DFT results

At the PET-OMat-S (machine-learned potential) level, CdZn5S4Te2 (R3, No. 146) shows a lowest zone-centre optic mode frequency (negative when imaginary) of 48.82 cm⁻¹.